Computed values

Compound, Symmetry, Case, Method, Remark, Result
hexagonal lanthanum oxide, -, "defect pair of Hf replacing La and a H interstitial, charge 0, at a 4-fold site of O, Cs symmetry, local vibrational mode: the 3rd highest of 5", r2SCAN, -, fractional contribution of the defect's hydrogen atom to the kinetic energy of the mode 0.90; proportion of the vibrational mode's kinetic energy carried by an O neighbour 2.54 Å away from the H of the defect (greater share of 2 such neighbours) 0.02; mode kinetic energy fraction on O at 2.54 Å from the defect H atom (lower value of 2 such neighbors) 0.02; angle between the c axis and the displacement of the defect H atom 9 degrees
monoclinic arsenic triselenide, #14, "Gd replacing As, site 4e (3 × Se, mean bond length 2.42 Å)", r2SCAN+rVV10 with HSE06 band edges, 4f levels left out, (0/2+) transition level above the valence band 0.34 eV; (0/2+) transition level below the conduction band 1.66 eV